1. cubic yttrium oxide (Ia3̄), fluorine at the oxygen position adjacent to calcium at the yttrium position, charge +1, spin 1/2, on the Y site with 6 O at a mean 2.28 Å, about C1 symmetry, nucleus: F with 3 Y at 2.34 to 2.47 Å and 1 Ca at 2.43 Å, part of the defect, 3.65 Å from the atom with the most spin: r²SCAN on HSE06 geometries N↑ − N↓ in the atom's Voronoi cell 0.000 electrons
2. IGZO (P2/m), interstitial oxygen adjacent to a gallium-on-zinc antisite, cation-ordered cell, M = 1 μB at charge 0, M = 0 μB at charge -1: r²SCAN (remark: one charge is never the lowest (negative U); such values missed their lab check) ΔE_rel at q = 0, initial geometry q = -1 0.85 eV, Huang–Rhys factor in charge state 0, starting from the geometry of charge state -1 33, effective phonon frequency ħΩ for charge state 0 in the 0/-1 configuration coordinate diagram 20 meV, ΔE_rel at q = -1, initial geometry q = 0 1.29 eV, Huang–Rhys factor in charge state -1, starting from the geometry of charge state 0 49, effective phonon frequency ħΩ for charge state -1 in the 0/-1 configuration coordinate diagram 23 meV
3. •N≡Ga3 dangling bond with an added H, near the interface of HfO₂ on GaN(0001), interface 2 (HfO₂ on N-polar GaN(0001̄)), 1.2 Å into the GaN: r²SCAN (remark: one site in one model; a lower structure may be missing; not checked against measurements) binding energy of H referenced to interstitial H (5.1 Å into GaN), Fermi energy at the VBM of GaN, positive = bound 1.61 eV, H trapping energy relative to the H interstitial 5.1 Å into GaN (positive = bound), EF at the gap center of GaN 1.82 eV, binding energy (bound if positive) versus interstitial H at a depth of 5.1 Å in GaN, Fermi energy at the CBM of GaN 1.82 eV
4. cubic diamond (carbon), substitutional nitrogen atom adjacent to a substitutional beryllium atom, defect charge of -1: r²SCAN (remark: such values missed their lab check; one k-point can split like atoms by about 0.3 eV) initial-state C 1s core-level binding-energy shift relative to the perfect crystal, averaged over 3 atoms 1.9 Å from the defect center 0.41 eV, initial-state C 1s core-level binding-energy shift relative to the perfect crystal, averaged over 3 atoms 2.1 Å from the defect center -3.48 eV, initial-state C 1s core-level binding-energy shift relative to the perfect crystal, averaged over 5 atoms 2.6 Å from the defect center -0.54 eV, initial-state C 1s core-level binding-energy shift relative to the perfect crystal, averaged over 2 atoms 2.7 Å from the defect center -1.10 eV, initial-state C 1s core-level binding-energy shift relative to the perfect crystal, averaged over 3 atoms 3.1 Å from the defect center -0.41 eV, initial-state C 1s core-level binding-energy shift relative to the perfect crystal, averaged over 3 atoms 3.2 Å from the defect center -1.18 eV
5. amorphous indium gallium zinc oxide with an atomic ratio of In:Ga:Zn = 1:3:2, Ga atom (bonded to 4 O; 3.16 Å from the defect) at an O vacancy holding one H (charge -1; as H on metal; the missing O was bonded to 2 Ga and 1 Zn; nearest metals Ga at 1.6 Å, Zn at 1.7 Å, Ga at 1.9 Å, Ga at 2.9 Å and Zn at 3.4 Å): HSE06 on r²SCAN geometries (remark: such values missed their lab check; a learned potential made the glass; it may ionize in a larger cell; metals trap two of the electrons, and in HSE06 such forms are almost never as stable as charge +1) nuclear quadrupole coupling constant C_Q of ⁷¹Ga 8.9 MHz
6. ferroelectric Pca2_1 Hf₀.₅Zr₀.₅O₂(001) film sandwiched between W(110) electrodes under short-circuit conditions, 8 cation planes thick, ordered alloy, bcc W strained to fit the film, single domain, polarization counted from cubic fluorite, with Ge in place of all the outermost cations at its top interface, polarized away from the top interface: HSE06 band edges on the r²SCAN+rVV10 line-up (remark: this method missed its lab check; an interface reacted) Schottky barrier for electrons ΦBn (P away from the contact) 3.14 eV, electron Schottky barrier height with polarization pointing toward the interface 2.48 eV, hole barrier Φh at the interface with negative bound polarization charge 2.66 eV, Schottky barrier for holes ΦBp (P toward the contact) 3.33 eV
7. α-cristobalite SiO2(101) with 4.9 single silanols per nm², reaction O-WCl5* + NH3 → O-WCl4(NH2)* + HCl (co-reactant's ligand exchange; following O-H* + WCl6 → O-WCl5* + HCl; the grafted W is bonded to one O of the surface), 1.63 nm² cell: transition-state theory on RPBE//r²SCAN+rVV10 (remark: r2SCAN+rVV10 missed its lab check on barriers; this method's largest rise lies between other states) base-10 logarithm of the forward reaction rate constant (s⁻¹) from the adsorbed complex at 300 °C 2.1, base-10 logarithm of the forward reaction rate constant (s⁻¹) from the adsorbed complex at 400 °C 3.7
8. one C atom on a suspended h-BN monolayer with a B-centred tetravacancy (the B and its three nearest neighbours removed): RPBE-D3(0) on r²SCAN+rVV10 geometries (remark: r2SCAN+rVV10 missed the one such barrier measured; bonds of the sheet break open; the top is no saddle, but the path's highest minimum; only between two bound sites, not for getting free; leaving the opening costs more; partly strain, at r2SCAN+rVV10's lattice constant) barrier height for translocation through the sheet starting from where it lands 0.00 eV